[r²SCAN with HSE06 band edges] α-Ga2O3 (R-3c), interstitial B atom (remark: a lower state may be missing; the host's gap may be too narrow): E(+1/+3) - E_VBM = 4.36 eV, E_CBM - E(+1/+3) = 0.27 eV
[binary-encounter-Bethe (BEB) theory on Hartree-Fock orbitals with an ωB97M-V threshold] gaseous MoBr5, name: molybdenum pentabromide (remark: not checked against measurements; its ionization threshold is unsure; Hartree-Fock's electronic state may differ from DFT's): k_ion (Maxwellian electrons, k_BT = 2 eV) = 6e-16 m³/s, k_ion (Maxwellian electrons, k_BT = 3 eV) = 5.2e-15 m³/s, k_ion (Maxwellian electrons, k_BT = 5 eV) = 3.4e-14 m³/s, k_ion (Maxwellian electrons, k_BT = 10 eV) = 1.7e-13 m³/s